DFT results

r²SCAN gives CaZrN2 (R-3m) an electron effective mass m* of 0.32 m₀.

r2SCAN+D4 predicts that HfSe3 (P21/m) has an electron effective mass m* of 0.40 m₀.

HSE06 with spin-orbit coupling where it matters predicts that Mg2NiH4 (P-421c) (carriers: electrons) has an electron effective mass m* of 0.72 m₀.

r2SCAN+U predicts that MgAlCrO4 (Imma) has an electron effective mass m* of 1.63 m₀.

r²SCAN predicts that AuCl (P42/ncm) has an electron effective mass m* of 1.18 m₀.

r2SCAN+D4 gives Hg2WO4 (C2/c) an electron effective mass m* of 0.60 m₀.

r2SCAN+rVV10 gives NaNbN2 (Fd-3m) an electron effective mass m* of 0.16 m₀.

r2SCAN+rVV10 predicts that AgCrTe2 (R3m) has an electron effective mass m* of 1.20 m₀.

r²SCAN predicts that GaTeCl (P3m1) has an electron effective mass m* of 0.42 m₀.

r2SCAN+rVV10 predicts that PbInI5 (P4/n) has an electron effective mass m* of 1.04 m₀.

r²SCAN gives Cu3Al3Ge8Se14 (C2) an electron effective mass m* of 0.65 m₀.

r2SCAN+rVV10 predicts that RbSnBr3 (R3c) has an electron effective mass m* of 0.89 m₀.

r²SCAN predicts that Al4P2S3 (Cmc21) has an electron effective mass m* of 0.62 m₀.

r²SCAN predicts that In3AlAsP3 (Pmm2) has an electron effective mass m* of 0.12 m₀.

r²SCAN gives CsLaO2 (P63/mmc) an electron effective mass m* of 0.56 m₀.

r²SCAN predicts that Zn3WN4 (I-42m) has an electron effective mass m* of 0.79 m₀.